Calculated properties

1. MnAu$_{6}$Cd (space group C2/m): MACE-MPA-0 (machine-learned potential) (remark: without LO-TO splitting) highest zone-center phonon frequency 142 cm⁻¹
2. LaIrPtSi$_{2}$ (space group P4/nmm): r2SCAN+rVV10 formation energy -1.2 eV per atom
3. AgIr$_{2}$Cu$_{21}$ (space group P2/m): r2SCAN+rVV10 density of states within about 0.4 eV of the Fermi level 0.433 states/eV per atom
4. AlB2-type BaGa2 (space group P6/mmm): DFT (r2SCAN) bulk modulus 41 GPa